[TASK] interstitial O near the interface of SiO2 on 4H-SiC(1-100), 4.7 Å into the amorphous SiO2 from interface 2, bonded to 1 O + 1 Si at charge 0, bonded to 2 Si at charge -2 (remark: one site in one model; the same calculation in HSE06 missed its lab check): E_t − E_v (0/-1), 4H-SiC = 0.73 eV, E_t − E_v (-1/-2), 4H-SiC = 1.08 eV